With GGA-PBEsol, we obtain for rhombohedral In5SbAlN7 in #160 an average DOS within approximately ±0.4 eV of the Fermi level of 0.063 states/eV per atom.
Calculations on orthorhombic Mg3TaO4 in #65 with WC yield an average DOS within approximately ±0.4 eV of the Fermi level of 0.308 states/eV per atom.
Calculations on monoclinic C10H6Ga2F4N4 in #12 (+1.5% [001] uniaxial strain) with HSE06+D3(BJ) yield a CBM effective mass of 2.80 m₀.
Calculations on orthorhombic Zn2Hg2SSe2Te in #38 with B1WC (remark: doubtful: the gap is so narrow that the bands may be crossed or inverted) yield a theoretical bandgap energy of 0.08 eV.
With PET-OMAD-S (machine-learned potential), we obtain for monoclinic Ca2TiSnPN3 in #6 (biaxial ε∥ = +1.2%, (001) plane) a volume of 14.8 A^3/atom.
With rVV10, we obtain for ReF6 in R-3 (at 2 GPa) an average DOS within approximately ±0.2 eV of the Fermi level of 0.987 states/eV per atom, a degree of spin polarisation around EF of 99.94 % and a maximum atom-resolved spin moment of 0.544 μB.
With r²SCAN, we obtain for cubic MnHg3Se4 in #215 (AFM, alternating (110) planes) a volume of 28.4 A^3/atom.
With r²SCAN, we obtain for Pd7PbP2 in I4/mmm (+2.4% biaxial strain in the (001) plane) a strain energy per atom of 14.71 meV per atom and an average in-plane stress (tensile positive) of 5.765 GPa.
Calculations on tetragonal ZrMnPd6 in #123 with PBEsol+DMFT yield a max. long-lived d moment (PM state) of 4.085 μB and a largest instantaneous d-shell magnetic moment of 4.164 μB.
Calculations on cubic SrCr7O12 in #204 with GGA-PBEsol yield a net magnetization of 1.00 μ_B/atom.
With r²SCAN, we obtain for triclinic Li3TaNb2Co3Al3 in #1 a theoretical bandgap energy of 0.22 eV.
Calculations on monoclinic AsFCl2 in #8 with HSE06+D3(BJ) (remark: doubtful: it relaxed to a cell whose proportions differ from the given one's by over 8%) yield a theoretical bandgap energy of 5.05 eV.
With HSE03, we obtain for hexagonal cesium cobalt trichloride in #194 (ε_biax = +2.25% in the (0001) plane, all other strains zero) a net magnetization of 0.60 μ_B/atom.
Calculations on La2Pd2Tl in P4/mbm (at 4.5 GPa) with r²SCAN yield a lattice parameter along the a axis of 7.862 Å, a cell parameter along the c axis of 3.845 Å, a density ρ of 9.714 g/cc, an average nearest-neighbor distance ⟨dNN⟩ of 2.905 Å, a smallest first-neighbour distance of palladium of 2.801 Å and a longest Pd bond length in the first coordination shell of 3.103 Å.
Calculations on tetragonal Y2SbO2 in #139 with r²SCAN yield a volume of 19.6 A^3/atom.
With GGA-PBEsol, we obtain for tetragonal Ru2CuNiAl4 in #99 a volume of 12.8 A^3/atom.
With PBE0, we obtain for C20H18 in C2 (at 1.5 GPa) a theoretical minimum direct band gap of 4.779 eV.
With r²SCAN, we obtain for tetragonal BaSrW2O8 in #82 (remark: doubtful) a CBM effective mass of 2.09 m₀.
Calculations on tetragonal Ca2Cu6P5 in #139 with CHGNet 0.3.0 (machine-learned potential) yield a volume of 15.2 A^3/atom.
With GGA-PBEsol, we obtain for cubic Rb3CrS4 in #217 a theoretical bandgap energy of 0.00 eV.
Calculations on orthorhombic Cd4OS3 in #31 (-1.5% [100] uniaxial strain) with GGA-PBEsol yield a CBM effective mass of 0.09 m₀.
With r²SCAN, we obtain for VPt3Se4Te4 in P3m1 (spins ferromagnetic) (remark: doubtful: it includes the strain energy of another functional's geometry) a heat of formation of -0.42 eV atom⁻¹.
Calculations on Mg5SSeTe3 in R3m with DFT-LDA (remark: doubtful: it includes the strain energy of another functional's geometry) yield a heat of formation of -1.02 eV atom⁻¹.
Calculations on tetragonal Ti2Rh4Ni2B in #139 (ε = +2% along [110], all other strain components zero) with r²SCAN yield an average DOS within approximately ±0.2 eV of the Fermi level of 0.658 states/eV per atom, a strain energy per atom of 5.410 meV per atom and a σ (uniaxial, tension positive) of 6.675 GPa.
With GGA-PBEsol, we obtain for cubic Ni3Pb in #221 a volume of 13.2 A^3/atom.
Calculations on trigonal La2CCl2 in #164 with rVV10 yield a hole effective mass (harmonic mean over directions) of 2.071 m₀, a shear modulus (VRH average) of 18.65 GPa, an E_Hill of 47.87 GPa, a C11 of 91.87 GPa and a C12 of 37.52 GPa.
With r²SCAN, we obtain for monoclinic Na2VS2F in #12 (+3.38% shear, axes [010] and [100]) a net magnetization of 0.00 μ_B/atom.
Calculations on YPt2Si in P63/mmc with r²SCAN yield a density ρ of 11.62 g/cc, an average nearest-neighbor distance ⟨dNN⟩ of 2.644 Å, a lattice parameter along the a axis of 4.235 Å, a cell parameter along the c axis of 9.334 Å and an average nearest-neighbor distance at the 6-coordinate Si site of 2.547 Å.
Calculations on tetragonal Ru5Mo3 in #123 with HSE yield a heat of formation of 0.21 eV atom⁻¹.
Calculations on Pb3NiN2O in P4/mmm with DFT-LDA yield a net magnetization of 0.00 μ_B/atom.
With GFN1-xTB (tight binding), we obtain for tetragonal Al2PAs in #115 an E − E(I-42d ordering) of 2.662 meV per atom.
With PBEsol+D3(BJ), we obtain for monoclinic Cs4ZnCdSb2H2 in #6 (+1% [001] uniaxial strain) a theoretical minimum direct band gap of 1.337 eV.